First-principles data

Formula & Symmetry & System & Theory & Remark & Result \\
\hline
4H-carborundum & #186 & Li at the C position (LiC), 4H polytype, quasi-cubic (k) C site, charge +1, Li relaxed off the site, like an interstitial beside a vacancy, no free-carrier scattering, 1e20 defects/cm³ & PBEsol (partly with r2SCAN force constants) + T-matrix and Boltzmann transport & the same calculation in r2SCAN missed its lab check on dopants that give free carriers; the defect's scattering is probably a little low; from a small supercell, whose images affect the defect strongly; sensitive to a small gap between the defect's levels & κ$_{lat}$ perpendicular to c at 300 K 129 W m-1 K-1; c-axis lattice thermal conductivity κ$_{L}$ at 300 K 121 W m-1 K-1 \\
alpha-aluminum(III) oxide & - & interstitial Fe ($\mathrm{Fe_{i}}$), charge +3, 1 unpaired electron, no free-carrier scattering, 1e20 defects/cm³, averaged over directions & HSE06 (partly with r2SCAN force constants) + T-matrix and Boltzmann transport & the same calculation in r2SCAN missed its lab check on dopants that give free carriers; the defect's scattering is probably a little low; leaves out scattering by the defect's spin or reorientation & lattice thermal conductivity at 300 K with a boundary scattering length of 20 nm 9.73 W m-1 K-1; lattice thermal conductivity at 300 K with a boundary scattering length of 100 nm 15.0 W m-1 K-1; lattice thermal conductivity at 300 K with a boundary scattering length of 1000 nm 22.2 W m-1 K-1 \\